Calculated properties

Y2CoCrO6 [R-3, no. 148] by HSE06 hybrid DFT -> calculated band gap Eg 3.3 eV
Cd2Hg3ZnS6 [P3m1, no. 156] by WC (remark: doubtful: it includes the strain energy of another functional's geometry) -> E_f -0.4 eV per atom
MgNi2O4 [I4_1/a, no. 88], nonmagnetic calculation by DFT (PBEsol) -> V/N 10 A^3/atom
ordered Si0.2Ge0.8 [R-3m, no. 166], (11-20)-plane biaxial strain: +1% by Tersoff (force field) -> V/N 22 A^3/atom
HfAlS2 [R-3m] by RPA@r2SCAN -> E_f -1.2 eV per atom
C8H12N4 [P-1, no. 2], under 2 GPa by rVV10 -> lowest ω_opt(Γ) (< 0 if imaginary) 93.72 cm-1
SnCl2 [P6_3mc, no. 186] by HISS -> calculated band gap Eg 3.5 eV [observed: SnCl2 (Pnma): band gap 3.9 eV]
Fe7Ni3 [C2/m, no. 12], +2% [001] uniaxial strain by MACE-MPA-0 (machine-learned potential) -> V/N 12 A^3/atom
C12H8N2S4 [P-1, no. 2] by r2SCAN+D3(BJ)-ATM -> V/N 12 A^3/atom
Co2AgNi [P4/mmm, no. 123] by SOGGA11 -> E_f 0.3 eV per atom
MoNi3Cu4 [P-4m2, no. 115] by r2SCAN meta-GGA (remark: doubtful) -> E_f 0.2 eV per atom
ZrFeRhGa [F-43m] by HSE06 hybrid DFT (remark: doubtful) -> calculated minimum direct energy gap 0.879 eV
TaMo2S4 [C2/m], on the lattice of VMo2S4 by DFT-LDA -> electronic density of states near the Fermi level (within about 0.2 eV) 0.560 states/eV per atom
Ge4SSe2Te [I-4m2] by TPSS (remark: doubtful: it includes the strain energy of another functional's geometry) -> E_f -0.2 eV per atom
Ag2AlInSTe3 [P1, no. 1] by MACE-MPA-0 (machine-learned potential) -> lowest ω_opt(Γ) (< 0 if imaginary) 30.16 cm-1
Cd2Hg2SeTe3 [P3m1, no. 156] by SevenNet-l3i5 (machine-learned potential) -> E_f -0.3 eV per atom